First-principles data

α-gallium nitride, Zr on the Ga site (Zr(Ga)), most stable configuration of each charge state by HSE (remark: not checked against measurements) -> lowest principal elastic dipole moment at charge +1 and E_F = E_v (positive sign: defect expands the lattice) 5.5 eV, intermediate principal value of the elastic dipole tensor (positive = expansive) for charge state +1, Fermi level at the VBM 11.7 eV, maximum eigenvalue of the elastic dipole tensor P_ij for q = +1 and E_F = E_VBM (positive = expansive) 11.7 eV
Si₀.₅Ge₀.₅ (100) (2x1, H termination, 1 H/dimer atom), reaction Si-H* + AlMe2(OiPr) → Si-AlMe(OiPr)* + CH4 (ligand exchange on a hydrogen-ended surface), 1.22 nm² simulation cell by ωB97M-V//r²SCAN+rVV10 (remark: not checked against measurements; one random arrangement of the alloy) -> reactant adsorption energy (negative if bound) -0.66 eV, energy of reaction between isolated reactants and isolated products -0.76 eV, reaction energy ΔE, separated reactants → adsorbed products (before desorption) -1.02 eV, desorption energy of the gas-phase product 0.25 eV
an adatom of Ru on free-standing monolayer h-BN by dielectric-dependent range-separated hybrid r²SCAN -> equilibrium charge state at midgap 0.00 e, q_max (stable charge states) 1 e, most negative thermodynamically stable charge -1 e
CH₃CH(CH₃)NCHCNC(CH₃)CH₃(ads) → CH₃CH(CH₃)NCHCNC(CH₂)CH₃(ads) + H(ads) on Si-terminated NiSi₂(111) by harmonic transition-state theory on RPBE//rev-vdW-DF2 -> base-10 logarithm of the forward reaction rate constant in s⁻¹ at 200 °C 6.8, base-10 logarithm of the forward reaction rate constant in s⁻¹ at 300 °C 8.0, base-10 logarithm of the forward reaction rate constant in s⁻¹ at 400 °C 8.9, common logarithm of the rate constant of the back reaction in s⁻¹ per site, at 300 °C and unit coverages 5.7
diamond cubic silicon (Fd3̄m, cubic), substitutional B impurity neighboring a substitutional As impurity (B(Si)–As(Si)), charge 0, C3v symmetry, local vibrational mode: the 2nd highest of 2 by r²SCAN (remark: less sure, as it changed much in a smaller cell) -> fractional contribution of the defect's boron atom to the kinetic energy of the mode 0.46, maximum kinetic energy distribution (KED) fraction among the 3 silicon atoms 2.09 Å from the defect's boron 0.07, mode KE fraction on one Si at 2.09 Å from defect B (2nd highest of 3 values) 0.06, 3rd largest fractional contribution to the mode kinetic energy among the 3 Si neighbors 2.09 Å away from the B of the defect 0.06, angle of the mode eigenvector to a ⟨111⟩ axis at the defect's boron atom 2 degrees
atomic H adsorbed on α-cristobalite SiO2(101) with 4.9 Si-H per nm², 0.61 adsorbates per nm² by r²SCAN+rVV10 (remark: not checked against measurements; at best metastable, as a reacted form is lower in r2SCAN+rVV10) -> E_ad (negative values indicate attraction to the surface) -0.08 eV, E_ads (vs. ½ H₂) 2.26 eV
amorphous indium-zinc oxide (5:1 In:Zn), In atom (bonded to 5 O; 2.29 Å from the defect) at an O vacancy (charge +2; the missing O was bonded to 4 In; nearest metals In at 2.3 Å, In at 2.5 Å, In at 2.6 Å, In at 2.7 Å and Zn at 3.2 Å) by r²SCAN (remark: not checked against measurements; a learned potential made the glass; without the cell's charged background, about 0.2 eV higher per unit of positive charge; with the core hole its sign may differ) -> In 1s BE shift (initial state only) vs. mean In BE of the defect-free film 0.48 eV, In 1s BE shift (initial state only, same atom, defective minus pristine) 0.15 eV
InGaZnO4 (P2/m), Li on Zn's site next to Si on Ga's site, Ga and Zn ordered in rows, charge +1, spin 1/2, about C1 symmetry, nucleus: Zn with 4 O at 1.97 to 2.03 Å, 2.03 Å from the atom with the most spin by DD-PBE0 on HSE06 geometries -> ⁶⁷Zn quadrupolar coupling constant C_Q 13.5 MHz, atomic spin population (Voronoi partitioning) -0.001 electrons